DFT results

Compound & Symmetry & Case & Theory & Remark & Isotropic hyperfine parameter a for ¹⁷O [MHz] & Oxygen-17 anisotropic hyperfine constant b, defined by A∥ = a + 2b [MHz] & eQV_zz/h at the ¹⁷O nucleus [MHz] & Site spin magnetisation (Voronoi-cell integration) [electrons] \\
\hline
quartz (silica) & No. 154 & interstitial H atom paired with P incorporated on the Si sublattice, charge +1, spin 1/2, about C1 symmetry, nucleus: O with 1 P at 1.55 Å and 1 Si at 1.69 Å, 1.55 Å from the atom with the most spin & DD-PBE0 on HSE06 geometries & this charge is never the stable one & -23.8 & -20.5 & -6.74 & 0.104 \\